First-principles data

The 121Sb nuclear gamma resonance (NGR) spectrum of KCuSbI6 in C2 was studied in r2SCAN+rVV10, where its Sb Mössbauer shift δ (w.r.t. InSb) equals -5.22 mm/s, its nuclear quadrupole coupling constant of antimony equals -1.35 mm/s, its antimony electric field gradient (V_zz) equals 3.09 ×10²¹ V/m² and its η_Q(Sb) equals 0.29. Within r²SCAN, the 121Sb nuclear gamma resonance (NGR) spectrum of Ti5GeSb2 in I4/mcm is found to have a Sb Mössbauer shift δ (w.r.t. InSb) of 2.30 mm/s, a nuclear quadrupole coupling constant of antimony of -5.80 mm/s, an antimony electric field gradient (V_zz) of 13.2 ×10²¹ V/m² and a η_Q(Sb) of 0.71. The 121Sb nuclear gamma resonance (NGR) spectrum of GaSbO3 in R-3 was studied in r2SCAN+rVV10, where its Sb Mössbauer shift δ (w.r.t. InSb) equals -2.36 mm/s, its nuclear quadrupole coupling constant of antimony equals 15.53 mm/s, its antimony electric field gradient (V_zz) equals -35.4 ×10²¹ V/m² and its η_Q(Sb) equals 0.00. Within r²SCAN, the 121Sb nuclear gamma resonance (NGR) spectrum of MgFe2SbO6 in P1 is found to have a Sb Mössbauer shift δ (w.r.t. InSb) of 7.41 mm/s, a nuclear quadrupole coupling constant of antimony of 0.90 mm/s, an antimony electric field gradient (V_zz) of -2.06 ×10²¹ V/m² and a η_Q(Sb) of 0.45.